Computed values

* hydroxylated monoclinic HfO2(001) (bridging OH density 7.6 nm⁻²), band of the bend of OH bonded to two Hf (the 3rd highest in wavenumber of 3 such; 3 modes per cell) at the reacting site before the step O-H* + HfCl4 → O-HfCl3* + HCl, 1.1 nm² surface cell: rev-vdW-DF2 (remark: not checked against measurements; less sure, as it couples to atoms that were held) infrared intensity (per cell, field normal to the surface) 35 km/mol